First-principles data

bare Cu(111), band of the bend of CH bonded to two C (the 5th highest in wavenumber of 8 such; 2 modes per cell) at the reacting site after the step aniline → NHPh* + H* (aniline dissociates at a bond to H), 0.9 nm² cell | DFT-PBEsol (remark: such values missed their lab check in r2SCAN+rVV10; the product may have lower forms) | intensity-weighted mean harmonic frequency 925 cm-1
BCl3 on hydroxyl-covered wurtzite ZnO(0001), bridging OH density 5.6 nm⁻², intact molecule, surface coverage 0.92 nm^-2 | RPBE-D3//r²SCAN+rVV10 (remark: not checked against measurements; the slab has an unscreened polarization field; at best metastable, as a reacted form is lower in r2SCAN+rVV10; a bond of the surface opens) | energy of adsorption, negative when adsorption is favorable -2.44 eV
MgO, point defect Sn_Mg, defect charge +2, carrier-phonon scattering not included | HSE06 (partly with r²SCAN force constants) + T-matrix and Boltzmann transport (remark: the same calculation in r2SCAN missed its lab check on dopants that give free carriers; the defect's scattering is probably a little low) | lattice thermal conductivity (LTC) with 1 × 10^17 defects/cm^3 at T = 300 K 54.8 W/m-K | κ_lat(300 K) at a defect concentration of 1×10¹⁸ cm⁻³ 54.5 W/m-K | κL at 300 K with 1 × 10¹⁹ defects/cm³ 52.0 W/m-K | κph (T = 300 K, N_def = 1 × 10²⁰ cm⁻³) 39.0 W/m-K | lattice part of the thermal conductivity at 300 K with 1 × 10²¹ defects per cm³ 16.9 W/m-K
α-quartz SiO2(0001) with 9.7 geminal silanols per nm², after replacing 9.7 OH per nm² by Cl, 1.44 nm² cell | HSE06//r²SCAN+rVV10 (remark: a rebuilt layer, which a real surface needn't reach) | surface-modification-induced change in vacuum level relative to the electrostatic potential at the slab center 0.36 eV
hydroxylated monoclinic HfO2(-111), with 2.3 terminal OH and 2.3 bridging OH per nm², band of the Hf-O stretch of OH bonded to Hf (mixed with the torsion of OH bonded to Hf; one mode per cell) at the reacting site before the step O-H* + SiMe2(NMe2)2 → O-SiMe2(NMe2)* + HNMe2, 1.3 nm² cell | r²SCAN+rVV10 (remark: such values missed their lab check in r2SCAN+rVV10) | harmonic frequency 536 cm-1
dissociation of adsorbed MoOCl4 into MoOCl3* and Cl* on Si-terminated Mo5Si3(110) | harmonic transition-state theory on rev-vdW-DF2 (remark: this method missed its lab check on barriers; a bond is so stretched that an adsorbate may be little more than its pieces; it probably has a faster way to split) | log10 kb (s⁻¹ per site, unit coverages) at 300 °C 1.2
zinc-blende AlP, point defect S_P, Δμi = 0 for all elements, relative to the elemental phases | r²SCAN with HSE06 band edges (remark: not checked against measurements) | defect formation energy with EF halfway between the VBM and CBM -0.77 eV | preferred defect charge q with the electron chemical potential at mid-gap 1 e
a-InGaZnO4 at a low density of 5.24 g/cm³, Zn atom (bonded to 4 O at 1.94 to 2.18 Å), sample 8, generated by quenching, no defect introduced | HSE06 on r²SCAN geometries (remark: such values missed their lab check; a learned potential made the glass) | ⁶⁷Zn quadrupole coupling C_Q (eQV_zz/h) 33.9 MHz
gas-phase reaction GaCl(OiPr)2 → Ga(OiPr)2 + Cl | a collision-limit estimate on r²SCAN-D4//PBE0-D3(BJ) (remark: not checked against measurements) | log10 of the upper-bound first-order rate constant (s⁻¹) in the high-pressure limit at 200 °C -28.9 | log10 of the upper-bound first-order rate constant (s⁻¹) in the high-pressure limit at 300 °C -21.0 | log10 of the upper-bound first-order rate constant (s⁻¹) in the high-pressure limit at 400 °C -15.4
the gas-phase dissociation SiMe3(CH2tBu) → SiMe3 + CH2tBu | B2GP-PLYP-D3(BJ)//ωB97X-D3(BJ) (remark: not checked against measurements) | bond dissociation energy (BDE) at 0 K 3.69 eV
free-standing fluorite (Fm-3m) CeO2(111) slab with 6 cation layers, bare surfaces | one-shot HSE06 on r²SCAN+rVV10 orbitals and geometries (remark: not checked against measurements; one-shot gaps come out too wide in this compound; the k-mesh can miss a band edge) | χ (bulk CBM, two-surface average) 2.78 eV
an isolated pair of neutral Cr and Ga atoms, lowest electronic state found, relative to the separate atoms | scalar-relativistic LDA (remark: not checked against measurements) | E_int at R = 0.6 Å 646.8 eV | E_int at R = 0.7 Å 377.6 eV | E_int at R = 0.8 Å 233.3 eV | E_int at R = 0.9 Å 146.8 eV | E_int at R = 1 Å 92.34 eV | E_int at R = 1.1 Å 58.16 eV
InGaZnO4:Sb (R3m, 25% substitution on the In site, [Sb] = 3.1×10²¹ cm⁻³), Ga/Zn layer-ordered crystal, periodic neutral dopants, pristine r2SCAN cell, no SOC | LAK on r²SCAN geometries (remark: not checked against measurements) | calculated average energy of the dopant-induced band in the gap above Ev 1.66 eV | calculated lower edge of the in-gap impurity band relative to the VBM 0.77 eV | calculated maximum energy of the in-gap impurity band (IB), referenced to Ev 1.94 eV | in-gap impurity band (IB) occupancy 100 % | projection of the in-gap impurity band onto the Sb atom 33 % | contribution of the atoms neighboring Sb to the in-gap impurity band 55 %
amorphous mixed oxide of indium, gallium and zinc in the atomic proportions 1:3:2, O atom (bonded to 2 In and 1 Ga; 2.44 Å from the defect) at an O vacancy holding two H (charge 0; as two H on metals; the missing O was bonded to 2 Ga and 1 Zn; nearest metals Ga at 1.7 Å, Zn at 2.0 Å, Ga at 2.0 Å, Ga at 3.1 Å and In at 3.4 Å) | DFT-r2SCAN (remark: not checked against measurements; a learned potential made the glass; with the core hole its sign may differ) | O 1s binding energy shift without final-state effects, relative to the O average in the defect-free film 0.09 eV | O 1s binding energy shift without final-state effects, relative to the same atom in the absence of the defect -0.11 eV
substitutional Co on Si sites at the Σ11 (113)[1-10] STGB in fluorite CoSi2, 2.13 solutes per nm² of boundary | PBEsol + Landauer transport (remark: the same calculation in r2SCAN missed its lab check on pure metals' clean boundaries; what a magnetic solute adds depends strongly on the functional; the functionals differ on the solute's moment; may not be converged; its magnetic state is unsure) | ΔγGB (specific resistance change from the clean GB) -0.37 fΩ m² | area-specific resistance 1.50 fΩ m² | mean electron reflectance 54.8 % | Landauer conductance per unit cross-sectional area 0.3660 ×10¹⁵ S/m²
GaAs, B_Ga–V_Ga center, charge -3, Cs symmetry, local vibrational mode: the highest of 3 | DFT-r2SCAN | harmonic vibrational frequency 526 cm-1 | harmonic mode frequency ω (64-site supercell, Brillouin zone sampled at one point) 540 cm-1 | harmonic local-mode frequency with boron-10 substituted for the defect's boron-11 atom 550 cm-1
slab model of the orthorhombic Pca21 Hf0.5Zr0.5O2 (010) surface (free-standing, 6 cation layers), polarization along c, alternating Hf/Zr cation planes, 2×1 cell, bare surfaces | r²SCAN+rVV10 (remark: not checked against measurements) | mean interplanar spacing of cation planes 1 and 2 over both film surfaces, indexed from each surface inwards 2.434 Å | mean interplanar spacing of cation planes 2 and 3 over both film surfaces, indexed from each surface inwards 2.676 Å | mean interplanar spacing of cation planes 3 and 4 over both film surfaces, indexed from each surface inwards 2.355 Å
one Ni atom on free-standing monolayer h-BN with a single B vacancy, at 6% biaxial tension | RPBE on r²SCAN+rVV10 geometries (remark: the same calculation in r2SCAN+rVV10 missed its lab check; the top is a crossing of two electronic states) | ETS − E_free atom for penetration through the sheet -7.24 eV | transition-state energy for passing through the sheet, relative to an adatom on the pristine sheet -6.36 eV
MgF2 (bulk) (P42/mnm), etch reaction MgF2(s) + H2(g) → MgHF(g) + HF(g) | rev-vdW-DF2//r²SCAN+rVV10 (remark: only r2SCAN+rVV10 has a lab check's verdict) | ΔE_rxn per atom removed (overall reaction) 5.41 eV
Ta-doped anatase TiO2 (4 Ta on Ti sites and 1 Ti vacancy per 16 formula units), stress-free C2 structure, lowest-energy arrangement identified, parent anatase axes, a ≤ b | DFT-PBEsol (remark: the same calculation in r2SCAN+rVV10 missed its lab check; functionals disagree on whether it's polar) | soft TO mode frequency for E ∥ a 27 cm-1 | ω_soft (E ∥ b) 27 cm-1 | soft-mode frequency (E ∥ c) 298 cm-1 | Δε_soft/ε_ion along a 0.21 | proportion of the ionic dielectric response along b arising from the soft phonon 0.21 | soft-mode share of the c-axis lattice permittivity 0.29
OH/H-terminated Si(100)-(2×1) (one of each per dimer, all OH on the same side of the dimer row), O atom (in O3Ru; bonded to Ru, and to Si of the surface; accepting an H bond from O) of reacted RuO4 (split into O2Ru (on Si) and 2 × O (on Si)), coverage = 0.85/nm2 | r²SCAN on r²SCAN+rVV10 geometries (remark: other products may be lower; less sure, as electrons probably drifted into a level that the hole pulls down) | Bader atomic charge q(O) in the core-hole final state, hole charge counted -0.84 e | screening electrons gained by the adsorbate with the core hole (Bader count, which overstates charge transfer) 0.54
amorphous mixed oxide of indium, gallium and zinc in the atomic proportions 1:3:6, H atom (neighbours Zn at 1.76 Å (which has 3 O), Zn at 1.80 Å (4 O); nearest O at 2.22 and 2.30 Å) with the most spin in its sphere at interstitial H (charge 0; as H on metal; nearest metals Zn at 1.8 Å, Zn at 1.8 Å, Ga at 2.4 Å, Ga at 2.7 Å and Zn at 3.0 Å) | HSE06 on r²SCAN geometries (remark: a learned potential made the glass; the structure isn't a minimum in HSE06; this form is never the stable one in HSE06) | s-channel spin population in the atom's projector augmented-wave sphere 0.248 electrons
GeCl4 adsorbed on bare C54-TiSi2(001), coverage 0.64 per nm², reacted: split into Ge (on Si) and 4 × Cl (on Ti), 4 Ge-Cl bonds opened | rev-vdW-DF2 (remark: not checked against measurements; the thin slab distorts; the surface is metastable, as it has a lower form) | adsorption energy with surface reaction, referenced to the gas-phase molecule (exothermic negative) -6.61 eV
pristine W(110), reaction Hf(NO3)4 → HfN4O12* (with its ring open) at a full inhibitor layer of bis(dimethylamino)dimethylsilane (bound by SiMe2(NMe2)2 → SiC4H12N* + C2H6N*; 1.3 per nm²), less one molecule per cell,, 10 Pa gas pressure, 1.48 nm² cell | transition-state theory on r²SCAN+rVV10 (remark: not checked against measurements; an upper limit; with estimated vibrations) | log10 of the reactive uptake coefficient at 250 °C 0.0